Simulation summary

When a (110) slab of Y-Ru-Zn compound YRu2Zn20 (No. 227) (0.5 Zn (out of 5 Zn) termination above YRuZn5, 5 Zn and 2 Zn) is calculated with r²SCAN, the work function is 3.83 eV.
We ran r²SCAN on a (001) slab of calcium cobalt phosphide Ca2Co6P5 (No. 139) (Ca termination above P, 2 Co and P) and found that its work function is 2.60 eV.
We ran r²SCAN on a (011) slab of magnesium boride MgB7 (No. 74) (2 B termination above MgB2) and found that its work function is 5.04 eV.
When the (001) surface of BaRhIn3 (Cmmm) (ending in 5 In over Ba2Rh2In) is calculated with r²SCAN, the work function is 4.30 eV.
When a (103) slab of titanium tantalum carbide TiTa2C3 (No. 71) (TiTa2C3 termination above TiTa2C3) is calculated with r²SCAN, the work function is 3.55 eV.
When a (110) slab of CaF2-type NiSi2 (NiSi2 termination above NiSi2) is calculated with r²SCAN, the work function is 4.61 eV. When NiSi2 (Fm-3m) is measured, the work function is 5.03 eV.
We ran r²SCAN on a (100) slab of manganese gold antimonide MnAuSb (No. 216) (half a plane of Au termination above MnSb) and found that its work function is 4.34 eV.
When a (111) slab of Sr-Al compound Sr8Al7 (No. 198) (3 Al termination above 3 Sr) is calculated with r²SCAN, the work function is 3.30 eV.
We ran r²SCAN on a (001) slab of strontium nickel phosphide SrNi2P4 (No. 70) (Sr termination above 2 P) and found that its work function is 2.17 eV.
When a (0001) slab of molybdenum carbide Mo2C (No. 162) (3 Mo termination above 2 C) is calculated with r²SCAN, the work function is 4.75 eV. When Mo2C (phase not stated) is measured, the work function is 4.74 eV.
We ran r²SCAN on a (11-21) slab of La-Rh-Ga compound LaRh3Ga2 (No. 191) (Rh termination above LaRh2Ga2) and found that its work function is 4.26 eV.
We ran r²SCAN on the (100) surface of VPt3 (Pm-3m) (ending in half a plane of Pt over VPt) and found that its work function is 4.96 eV.
When a (101) slab of niobium silicide Nb3Si (No. 82) (Si termination above Nb and 2 Nb) is calculated with r²SCAN, the work function is 4.23 eV.
When the (110) surface of Pt2AuZn4 (Cmmm) (ending in Zn over Zn and Pt) is calculated with r²SCAN, the work function is 4.06 eV.
When a (110) slab of stannite-type Cu2HgSiTe4 (HgSiTe2 termination above Te) is calculated with r2SCAN+rVV10, the work function is 4.95 eV.
When a (001) slab of Ca-Pd-Ga compound Ca4PdGa3 (No. 25) (Ca termination above Pd) is calculated with r²SCAN, the work function is 2.47 eV.
When a (10-11) slab of Fe-Co-Al compound Fe3Co2Al3 (No. 160) (Fe termination above Fe and Co) is calculated with r²SCAN, the work function is 3.63 eV.
We ran r²SCAN on the (100) surface of Y3Co3Al (Cmcm) (ending in Y3Co3Al over Y3Co3Al) and found that its work function is 3.65 eV.
When the (11-20) surface of Nb7Ru6B8 (P6/m) (ending in Nb (out of NbB) over Nb, B (out of NbB) and Ru) is calculated with r²SCAN, the work function is 3.92 eV.
When a (103) slab of CaCo2GeSi (No. 107) (Co termination above Ge) is calculated with r²SCAN, the work function is 3.93 eV.
We ran r²SCAN on the (10-11) surface of ScTaN2 (P63/mmc) (ending in N over Sc) and found that its work function is 3.43 eV.
When a (110) slab of vanadium telluride V3Te (No. 223) (V termination above V and V) is calculated with r²SCAN, the work function is 3.70 eV.
We ran r²SCAN on the (110) surface of Sr2Cu2O5 (Pbam) (ending in O over Cu) and found that its work function is 4.77 eV.
We ran r²SCAN on a (20-1) slab of B2CMn2Y2 (No. 12) (half a plane of C termination above Y) and found that its work function is 3.46 eV.